Task: estimate the r2SCAN+rVV10 result for tin telluride (SnTe3) (space group C2/m, no. 12).
Answer: mass density 6.35 g/cm^3, formation energy ΔE_cp relative to the most competing phases 88 meV per atom, crystal binding energy relative to isolated atoms 2.80 eV atom⁻¹ and electronic density of states at the Fermi level N(E_F) 0.43 per eV per atom

Q: What does r2SCAN give for copper scandium titanium sulfide (CuScTi2S6) (space group Cm, no. 8)?
A: The mean atomic volume is 19.5 A^3/atom.

Task: estimate the r2SCAN result for aluminum osmium tungsten oxide (Al8OsW11O48) (space group P1, no. 1).
Answer: magnetic moment 0.00 μB/atom

Task: estimate the r2SCAN result for Nb4MnGaSi2 (space group I4/mcm).
Answer: magnetic moment 0.00 μB/atom

Task: estimate the HSE06 result for CaGe(BO3)2 (space group R-3, no. 148).
Answer: magnetic moment 0.00 μB/atom

Q: What does r2SCAN+rVV10 give for YIr(CN)4 (space group I4/m) (face: (0 0 1))?
A: The surface energy weighted by Wulff facet area fractions is 0.40 J/m², the Wulff area ratio A_{hkl}/A_total for the dominant form is 53 %, the equilibrium morphology flatness is 4.09, the elongation of the equilibrium crystal habit is 1, the sphericity of the Wulff shape is 0.67 and the 5 nm particle formation energy is -0.208 eV atom⁻¹.

Task: estimate the r2SCAN result for niobium manganese iron silicide (Nb2Mn2FeSi) (space group Cmcm, no. 63).
Answer: mean atomic volume 13.6 A^3/atom

Task: estimate the HSE06 result for KIn(SH)3 (space group R-3).
Answer: calculated energy band gap 3.73 eV

Q: What does HSE06 give for Ba2Ca3O(O2)4 (space group C2, no. 5)?
A: The calculated minimum vertical gap between the valence and conduction bands is 5.50 eV and the calculated band gap in the presence of spin-orbit coupling is 5.39 eV.

Q: What does r2SCAN give for intermetallic Sc6FePd2 (space group P-62m, no. 189)?
A: The largest site-resolved magnetic moment is 2.31 μ_B, the μ_0M_s is 0.05 T, the Fermi-level spin polarization magnitude is 15 % and the lowest energy among non-FM spin configurations, referenced to FM is 21 meV per magnetic atom.

Task: estimate the r2SCAN result for intermetallic Nb3Co2Au3 (space group P2/m, no. 10).
Answer: mean atomic volume 16.1 A^3/atom

Task: estimate the r2SCAN result for Cs2GaAlSe4 (space group C2/c).
Answer: magnetic moment 0.00 μB/atom